YGa2 (P6/mmm) by DFT (LDA) -> mean density of states in a window of roughly ±0.2 eV centred on EF 0.400 states/eV per atom, average band velocity magnitude at EF 6.455 10⁵ m/s
CdSnSe₂ (P-4m2, #115), fixed CdZnSe₂ cell by revPBE (remark: doubtful) -> mean density of states in a window of roughly ±0.2 eV centred on EF 0.148 states/eV per atom
NiAs-type nickel monotelluride by DFT (r2SCAN) -> mean density of states in a window of roughly ±0.2 eV centred on EF 0.608 states/eV per atom, average band velocity magnitude at EF 4.851 10⁵ m/s, Hill shear modulus 34.37 GPa, aggregate Young's modulus Y (VRH) 93.08 GPa, elastic modulus C11 168.5 GPa, elastic modulus C12 93.61 GPa
WTa₃ (P4/mmm, #123) by DFT-PBEsol -> mean density of states in a window of roughly ±0.2 eV centred on EF 1.046 states/eV per atom, average band velocity magnitude at EF 5.728 10⁵ m/s, Drude plasma energy ħω_p averaged over directions 8.143 eV, ab-plane unscreened plasma frequency 8.306 eV, unscreened plasma frequency along c 7.806 eV, directionally averaged resistivity–mean free path product 5.131 10⁻¹⁶ Ω m²
dibarium nitride (R-3m, #166), at a pressure of 1 GPa by DFT-PBEsol -> mean density of states in a window of roughly ±0.2 eV centred on EF 0.681 states/eV per atom, average band velocity magnitude at EF 2.822 10⁵ m/s, Drude plasma energy ħω_p averaged over directions 2.352 eV, ab-plane unscreened plasma frequency 2.730 eV, unscreened plasma frequency along c 1.301 eV, directionally averaged resistivity–mean free path product 26.73 10⁻¹⁶ Ω m²
NbWMo2 (Cmmm) by DFT (LDA) -> mean density of states in a window of roughly ±0.2 eV centred on EF 0.451 states/eV per atom, average band velocity magnitude at EF 7.268 10⁵ m/s, Drude plasma energy ħω_p averaged over directions 7.342 eV, directionally averaged resistivity–mean free path product 8.347 10⁻¹⁶ Ω m²
molybdenum (Im-3m, #229), at a pressure of 2.5 GPa by DFT-PBE -> mean density of states in a window of roughly ±0.2 eV centred on EF 0.630 states/eV per atom, average band velocity magnitude at EF 7.812 10⁵ m/s, Hill shear modulus 120.8 GPa, aggregate Young's modulus Y (VRH) 315.6 GPa, elastic modulus C11 475.3 GPa, elastic modulus C12 169.9 GPa [observed: Mo (Im-3m) at ambient pressure: C11 = 460 GPa (single crystal, 293 K, ultrasonic), C12 = 176 GPa (single crystal, 293 K, ultrasonic); Mo (bcc, Im-3m) at ambient pressure: shear modulus = 116 GPa, Young's modulus = 325 GPa]
face-centered cubic palladium, at a pressure of 6 GPa by DFT-PBE -> mean density of states in a window of roughly ±0.2 eV centred on EF 2.034 states/eV per atom, average band velocity magnitude at EF 3.043 10⁵ m/s